According to r2SCAN, face-centered cubic Co has a bulk modulus B0 of 216 GPa. Experimentally, it has a bulk modulus of 187 GPa (fcc).
According to PBEsol, trigonal Hg3MgO3S (space group P3m1) has a bulk modulus B0 of 81 GPa.
At the SevenNet-0 (machine-learned potential) level, monoclinic AlIn5Sb6 (space group Pm) shows a bulk modulus B0 of 39 GPa.
According to PET-OMat-S (machine-learned potential), monoclinic MoSi2Ti (space group P21/m) (remark: doubtful: it relaxed to a cell whose proportions differ from the given one's by over 8%) has a bulk modulus B0 of 177 GPa.
According to PBEsol, rhombohedral B2MgO6Ti (space group R-3) has a bulk modulus B0 of 153 GPa.
According to MACE-MPA-0 (machine-learned potential), monoclinic Fe3Ni2Pt (space group C2/m) has a bulk modulus B0 of 180 GPa.
At the PBE level, orthorhombic ordered RuP0.5As0.5 (space group Pmc21) shows a bulk modulus B0 of 166 GPa.
At the Stillinger-Weber (force field) level, cubic ordered CdTe0.75S0.25 (space group P-43m) shows a bulk modulus B0 of 46 GPa.
At the SevenNet-l3i5 (machine-learned potential) level, InGa5As3Sb3 (space group Cm) shows a bulk modulus B0 of 43 GPa.
At the PET-MAD-S 1.6+D3(BJ) (machine-learned potential) level, trigonal ordered In0.5Ga0.5Se (space group P-3m1) shows a bulk modulus B0 of 31 GPa.
At the PET-OMat-S (machine-learned potential) level, CsKTe3 (space group Cmc21) shows a bulk modulus B0 of 12 GPa.
According to PBEsol, GaAlS3 (space group C2/m) has a bulk modulus B0 of 77 GPa.
According to PBEsol, monoclinic C4PdPtRb4 (space group C2/m) has a bulk modulus B0 of 38 GPa.
At the PBEsol level, tetragonal Br4F2Zn3 (space group I4/mmm) shows a bulk modulus B0 of 39 GPa.
According to PBE+D3(BJ), rock-salt BaO (space group Fm-3m) has a bulk modulus B0 of 71 GPa. When it is measured, the bulk modulus is 70.7 GPa (298 K, adiabatic).
At the PET-MAD-S 1.6+D3(BJ) (machine-learned potential) level, Bi4TeSe5 (space group R3m) shows a bulk modulus B0 of 35 GPa.
At the PET-MAD-S 1.6 (machine-learned potential) level, Zn4ZrP2As2 (space group P4/mmm) shows a bulk modulus B0 of 81 GPa.
At the PBE+D3(BJ) level, trigonal I8Pb3Sn (space group P-3m1) shows a bulk modulus B0 of 14 GPa.
At the GFN1-xTB (tight binding) level, GaAl5AsP5 (space group Pmm2) shows a bulk modulus B0 of 70 GPa.
According to SevenNet-0 (machine-learned potential), PdNi (space group Pmmn) has a bulk modulus B0 of 188 GPa.
At the PET-OMat-S (machine-learned potential) level, monoclinic CdHg2Te5Zn2 (space group Cm) shows a bulk modulus B0 of 36 GPa.
At the r2SCAN+rVV10 level, tetragonal Cu2GaInSe4 (space group I-42m) shows a bulk modulus B0 of 69 GPa.
According to SevenNet-l3i5 (machine-learned potential), rhombohedral BiO3Ru (space group R3c) has a bulk modulus B0 of 138 GPa.
At the vdW-DF-C09 level, CaSn3Se2S2 (space group P4/mmm) shows a bulk modulus B0 of 59 GPa.
At the PET-MAD-S 1.6 (machine-learned potential) level, Na9SbP2 (space group Immm) shows a bulk modulus B0 of 25 GPa.
At the SevenNet-0 (machine-learned potential) level, WMo2Si6 (space group C222) shows a bulk modulus B0 of 198 GPa.
At the PET-OMAD-S (machine-learned potential) level, orthorhombic NbSi6W2 (space group Fmmm) shows a bulk modulus B0 of 196 GPa.
According to MACE-MPA-0 (machine-learned potential), TaNbCN (space group P3m1) has a bulk modulus B0 of 288 GPa.
According to PET-OMat-S (machine-learned potential), orthorhombic As2K2Ni (space group Cmcm) has a bulk modulus B0 of 20 GPa.
At the MACE-MPA-0 (machine-learned potential) level, CdYO2Br (space group P21/m) shows a bulk modulus B0 of 45 GPa.
At the SevenNet-l3i5 (machine-learned potential) level, monoclinic SSbTeV2 (space group P21/m) shows a bulk modulus B0 of 49 GPa.
At the MACE-MPA-0 (machine-learned potential) level, CoNiGeSi (space group Pmc21) shows a bulk modulus B0 of 165 GPa.